DFT results

crystal; system; theory; remark; log10 of the defect's diffusivity in cm²/s (charge +1, at 100 °C); log10 of the defect's diffusivity in cm²/s (charge +1, at 200 °C); log10 of the defect's diffusivity in cm²/s (charge +1, at 300 °C); log10 of the defect's diffusivity in cm²/s (charge +1, at 400 °C)
interstitial H in amorphous InGaZnO4 of low density (5.53 g/cm³); 168-atom sample no. 5; DD-PBE0 + transition-state theory with r²SCAN prefactors; "a learned potential made the glass; the activation energy is too high, to judge by measurements"; -21.8; -17.5; -14.7; -12.8